Task: estimate the PBEsol on HSE06 geometries result for Tc on Si's site in diamond cubic Si (Fd-3m) (charge 0, spin 1/2, about D2d symmetry, nucleus: Si with 3 Si at 2.36 Å and 1 Tc at 2.37 Å, 2.37 Å from the atom with the most spin, mean of 4 alike) (remark: another electronic state than HSE06's; not a gapped ground state in this method).
Answer: integrated spin magnetization in the atom's Voronoi volume 0.002 electrons

Q: What does r²SCAN on HSE06 geometries give for La on Hf's site next to interstitial H in monoclinic HfO2 (P21/c) (charge +1, spin 1/2, about C1 symmetry, nucleus: La with 7 O at 2.28 to 2.45 Å and 1 H at 2.85 Å, part of the defect, 2.34 Å from the atom with the most spin)?
A: The integrated spin magnetization in the atom's Voronoi volume is 0.026 electrons.

Task: estimate the r²SCAN on HSE06 geometries result for the hydrogen–boron complex ($\mathrm{H_{i}}$–$\mathrm{B_{C}}$) in 4H-silicon carbide (4H polytype, charge -1, spin 1/2, on the quasi-cubic site of C, about Cs symmetry, nucleus: C with 4 Si at 1.87 to 1.89 Å, 3.44 Å from the atom with the most spin) (remark: this charge is never the stable one).
Answer: integrated spin magnetization in the atom's Voronoi volume 0.025 electrons